{"compound": "(101) surface of α-cristobalite SiO2 with 4.9 Q³ silanols per nm²", "system": "reaction Al-O-H* + SiCl4 → Al-O-SiCl3* + HCl (next cycle's ligand exchange; following O-H* + AlMe3 → O-AlMe2* + CH4 and then O-AlMe2* + H2O → O-AlMe(OH)* + CH4 and then O-AlMe(OH)* + H2O → O-Al(OH)2* + CH4; the grafted Al is bonded to one O and one OH of the surface), simulation cell of area 1.63 nm²", "method": "transition-state theory on HSE06-D3(BJ)//r2SCAN+rVV10", "remark": "r2SCAN+rVV10 missed its lab check on barriers; a barrierless path may exist; the starting surface has a lower form", "log10 surface reaction rate constant (s⁻¹, from the adsorbed state, 300 °C)": 8.2, "log10 surface reaction rate constant (s⁻¹, from the adsorbed state, 400 °C)": 8.7}
{"compound": "Ir interstitial in a-CaMgSi2O6", "system": "defect charge +2, E_F at mid-gap, mean over cells (lowest-energy site in each)", "method": "DD-PBE0 on r2SCAN geometries", "remark": "not checked against measurements; a learned potential made the glass", "solution energy with a gas-phase Ir atom as reference [eV]": -3.21}
{"compound": "tetragonal polymorph of ZrO2 (P42/nmc)", "system": "on a (011) polar-phase template at -1% epitaxial strain, each phase in its own minimum-energy orientation", "method": "LDA", "remark": "the same calculation in r2SCAN+rVV10 missed its lab check", "relative energy with respect to the ferroelectric Pca2_1 film [meV per formula unit]": 8.3}
{"compound": "AlN", "system": "pair made of silicon on the aluminum site and zirconium on the aluminum site, charge 0, spin 1, about C1 symmetry, nucleus: Al with 4 N at 1.84 to 1.91 Å, 3.19 Å from the atom with the most spin", "method": "HSE", "remark": "the isotropic part lacks core polarization", "smallest-magnitude principal component of A(²⁷Al) [MHz]": 5.18, "aluminum-27 A-tensor principal value ranked second by magnitude [MHz]": 6.09, "aluminum-27 A-tensor principal value with the largest magnitude [MHz]": 7.04}
{"compound": "HF-modified a-HfO2 (2.5 HF per nm² added to the bare surface)", "system": "recoil ejection of OH from the surface, entire OH fragment knocked perpendicularly away from the surface, initially held by 3 O–Hf bonds with its O atom 1.76 Å lower than the highest atom, lateral cell area 1.19 nm², 0 K", "method": "r2SCAN molecular dynamics", "remark": "not checked against measurements; a learned potential made the glass; the threshold for a recoil of one of its atoms alone could be quite different", "minimum recoil energy for ejection [eV]": 8.20, "ratio of the threshold recoil energy T_th to the fixed-atom removal energy E_rem": 1.30}
{"compound": "β-Si3N4(0001) surface with 6.0 NH2/nm² and 6.0 NH/nm²", "system": "reaction N-H* + AlH3(NMe3) → N-AlH2(NMe3)* + H2 (first ligand exchange), simulation cell of area 1.50 nm²", "method": "r2SCAN+rVV10", "calculated E_LUMO − E_HOMO of the thin slab before the step (surface states counted) [eV]": 3.70, "calculated energy gap of the thin slab including surface states at the reaction's saddle point [eV]": 3.51, "calculated E_gap (thin slab, incl. surface states, after reaction, any gas product removed) [eV]": 3.57}
{"compound": "short-circuited metal-insulator-metal stack (metal: Au(111), insulator: wurtzite Zn0.67Mg0.33O(0001))", "system": "t_FE = 8 cation layers, ordered alloy (minority-cation zigzag chains), Au (fcc) strained to the FE, abrupt interfaces, single domain", "method": "HSE06 band edges on the r2SCAN+rVV10 line-up", "remark": "this method missed its lab check; an electrode reconstructed", "electron injection barrier at the electrode from which the polarization points away [eV]": 1.56, "Schottky barrier for electrons Φ_Bn (P toward the contact) [eV]": 0.92, "hole barrier Φ_h at the interface with negative bound polarization charge [eV]": 1.91, "hole Schottky barrier height with polarization pointing toward the interface [eV]": 2.55}
{"compound": "Sn at the hcp Ru (21-31) twin grain boundary", "system": "solute on the roomiest Ru site, 0.93 nm² of boundary per solute atom", "method": "r²SCAN", "remark": "this method missed its lab check", "impurity segregation energy with respect to the substitutional position in bulk Ru (negative = attractive) [eV]": -1.15}
{"compound": "TaN", "space_group": "Fm-3m", "system": "freestanding 2.92-nm-thick (111)-oriented thin film, 23-atomic-layer slab, Ta termination on both surfaces, 300 K, current ∥ [10-1], atomic-sphere projection", "method": "r²SCAN", "relative surface-state contribution to the ballistic conductance (states with over 75% weight within 5 Å of the surface) [%]": 0.0}
{"compound": "Ga-for-Hf substitution in amorphous Hf41Si11N48", "system": "mean value over the sites sampled", "method": "r²SCAN", "remark": "not checked against measurements; a learned potential made the glass; some hops differ from the host atom's; only 1 site gave a value; sites were chosen for an easy hop of the host's atom", "binding energy with an adjacent hafnium vacancy, positive when binding is favorable [eV]": -0.07, "ΔQ relative to Hf self-diffusion (ΔE_m − E_b, vacancy mechanism, E_b > 0 for attraction) [eV]": -0.82}
{"compound": "Ta(110) with 3.3 F per nm² on its terrace", "system": "etch step *TaOF + *F → TaOF2(g) (the Ta is an adatom, and takes F from the terrace), 1.23 nm² cell", "method": "rev-vdW-DF2//r2SCAN+rVV10", "remark": "not checked against measurements; the open-shell product is less sure", "E_des of the product from its lowest-energy adsorbed state found [eV]": 4.37}
{"compound": "gas-phase ligand exchange Ir(EtCp)(CO)2 + Al(CH3)3 → Ir(CH3)(CO)2 + Al(EtCp)(CH3)2", "method": "PW6B95-D3(BJ)//ωB97X-D3(BJ)", "remark": "not checked against measurements", "singlet TS enthalpy at 298 K with respect to the isolated reactants (step 1 of 2) [kJ/mol]": 96.0}
{"compound": "GaN", "system": "pair made of arsenic on the nitrogen site and phosphorus on the nitrogen site, charge +1, spin 1/2, about C1 symmetry, nucleus: Ga with 3 N at 1.92 to 1.93 Å and 1 P at 2.28 Å, 5.04 Å from the atom with the most spin", "method": "HSE", "e²qQ/h for ⁶⁹Ga [MHz]": 23.5, "η_Q": 0.07, "net unpaired spin inside the atomic Voronoi polyhedron [electrons]": 0.055, "s-projected spin magnetization within the atom's PAW sphere [electrons]": 0.005, "integrated p spin density inside the atomic PAW sphere [electrons]": 0.030, "d-orbital spin population in the atom's PAW sphere [electrons]": 0.010}
{"compound": "cubic In2O3", "system": "rhodium on the indium site, charge +2, spin 1, on the In site with 6 O at a mean 2.18 Å, about Ci symmetry, nucleus: In with 6 O at 2.10 to 2.39 Å, 3.37 Å from the atom with the most spin, mean of 2 alike", "method": "HSE", "remark": "the isotropic part lacks core polarization", "A_iso(¹¹⁵In) [MHz]": -3.67, "¹¹⁵In anisotropic HF coupling A_aniso (A∥ = A_iso + 2A_aniso) [MHz]": 3.22}
{"compound": "polar orthorhombic Hf0.5Zr0.5O2 (No. 29) with 3.12% of the anions replaced by N and 1.56% of the O sites vacant to balance charge", "system": "uniform switching with polar-spacer interchange, (111) film, ε_biax = +2%, one quasirandom Hf16Zr16O61N2 cell", "method": "r2SCAN+rVV10", "remark": "not checked against measurements", "ferroelectric switching barrier [meV per formula unit]": 43.6, "energy of the switched state relative to the initial state, with the dopant sites unchanged [meV per formula unit]": 26.7, "spontaneous polarization P_s (half the switched charge along c) [μC cm⁻²]": 45.0, "out-of-plane P_s [μC cm⁻²]": 25.6}
{"compound": "WSi2", "space_group": "I4/mmm", "system": "scandium on the tungsten site, element-rich limits at μ_i = μ_i(pure element) or where a vacancy formation energy reaches zero, other compounds neglected", "method": "optB86b-vdW on r2SCAN geometries", "remark": "not checked against measurements; may not be converged with the cell's size", "defect formation energy of dissolved Sc, W-rich chemical potentials, bulk Sc reference [eV]": 0.64, "defect formation energy of dissolved Sc, Si-rich chemical potentials, bulk Sc reference [eV]": -0.28}
{"compound": "Si", "system": "pair made of substitutional gold and substitutional selenium, charge +1, spin 1, about C3v symmetry, nucleus: Si with 4 Si at 2.35 to 2.36 Å, 5.84 Å from the atom with the most spin, mean of 3 alike", "method": "DD-PBE0 on HSE06 geometries", "remark": "the ground state is unsure; the isotropic part lacks core polarization", "Fermi-contact hyperfine coupling a for silicon-29 [MHz]": -5.53, "²⁹Si dipolar hyperfine coupling T (A∥ = a_iso + 2T) [MHz]": -1.47}
{"compound": "hydroxylated α-Al2O3(0001) surface with 5.1 terminal and 5.1 bridging OH groups per nm²", "system": "Cl atom (bonded to Hf; one of 2 alike) of intact adsorbed HfCl4, θ = 0.73 nm⁻²", "method": "r2SCAN ΔSCF on r2SCAN+rVV10 geometries", "remark": "not checked against measurements; a bond of the surface opens", "Cl 2p3/2 core-level shift (CLS) from the line of Cl bound to Hf in gas-phase HfCl4 [eV]": -1.56, "ΔBE_initial(Cl 2p3/2) vs. Cl bonded to Hf in HfCl4(g) [eV]": -0.74, "Cl 2p3/2 core-level shift minus its initial-state part, relative to Cl bonded to Hf in gas-phase HfCl4 [eV]": -0.82}
{"compound": "TiC", "space_group": "Fm-3m", "system": "Rh migration by the vacancy mechanism, on C's site, paired with a vacancy of C", "method": "RPBE on r2SCAN geometries", "remark": "not checked against measurements; activation energies built on it missed their lab check", "E_m (3D) [eV]": 2.35, "energy of the highest solute–vacancy exchange transition state above the lowest-energy solute–vacancy pair [eV]": 2.35}
{"compound": "Ga-As bond breaking by H2O in the water-solvated Ga(OH)2(H2O)-AsH2 cluster model of GaAs", "system": "hydrolytic cleavage in neat water with 3 additional explicit waters", "method": "r2SCAN-D4/SMD//B3LYP-D4", "remark": "this method missed its lab check; includes the metal's uptake of water; the metal may hold too few waters", "G(product complex) − G(separated reactants) at 25 °C [kJ/mol]": -1.9}
{"compound": "isolated Co(ads) on biaxially strained Cu(110) (ε = −3%, compressive)", "method": "transition-state theory on PBEsol with r2SCAN+rVV10's prefactor", "remark": "not checked against measurements", "adatom hop rate per path along the second-easiest diffusion direction at 25 °C [s⁻¹]": 2e-15, "adatom hop rate per path along the second-easiest diffusion direction at 100 °C [s⁻¹]": 6.4e-10, "adatom hop rate per path along the second-easiest diffusion direction at 250 °C [s⁻¹]": 0.0012, "adatom hop rate per path along the second-easiest diffusion direction at 400 °C [s⁻¹]": 3.6}
{"compound": "InP", "space_group": "F-43m", "system": "recoiling In atom, bonded to 4 P, 144-atom cell at 0 K, kicked about 3° off [-1-1-1], 68° from pointing at a bonded neighbour, on a line that passes 2.2 Å from the P atom 4.4 Å ahead, one trajectory after a recoil of 10.9 eV", "method": "r2SCAN molecular dynamics", "remark": "may be off, as a trajectory didn't conserve energy well", "kinetic energy of the primary knock-on atom at 75.08 fs [eV]": 3.49, "kinetic energy of the primary knock-on atom at 110.77 fs [eV]": 1.37, "kinetic energy of the primary knock-on atom at 168.17 fs [eV]": 0.46, "kinetic energy of the primary knock-on atom at 251.65 fs [eV]": 0.04, "kinetic energy of the primary knock-on atom at 371.65 fs [eV]": 0.04, "kinetic energy of the primary knock-on atom at 559.49 fs [eV]": 0.11}
{"compound": "bare tetragonal SrTiO3(001), SrO-ended", "system": "ordered monolayer of the thiol C6H6S (R-SH → RS* + H*, R = phenyl, H* on a surface anion), molecules packed at 3.3 per nm², 1 to a cell", "method": "optB88-vdW on rev-vdW-DF2 geometries", "remark": "this kind of calculation missed its lab check; such changes were mostly too negative", "work function shift ΔΦ on coating (vacuum-level step, excluding band bending) [eV]": 2.95}
{"compound": "a-C:H network whose H atomic fraction is 36% (represented by C96H54)", "system": "reaction C=C + HBr → C(Br)-CH of one molecule with one C=C bond, chosen C=C bond of 1.32 Å (attacked C: 3 C neighbours, other C: 3 C neighbours at 116° and 126° to the bond)", "method": "rev-vdW-DF2 on r2SCAN+rVV10 geometries", "remark": "not checked against measurements; the glass is a bond-switching model", "E(pre-reaction complex) − E(empty glass) − E(free molecule) [eV]": -0.34}